Simulation summary

We ran r²SCAN+rVV10 on the reaction BH3(g) → BH2* + H* (dissociative adsorption; BH2 goes to the B atom and H to the Ge atom) at the two atoms of one dimer (bare Ge and bare B) on clean (001) surface of germanium with 2×1 periodicity (2.56 nm² supercell) (remark: the saddle covers only a later part of the step) and found that its d(B–B) at the TS (bond formed) is 1.70 Å, its d(H–Ge) at the TS (bond formed) is 1.61 Å, its R(B-H) in the transition-state geometry, bond broken is 1.70 Å and its lower limit of the transition-state imaginary frequency is 262 cm⁻¹.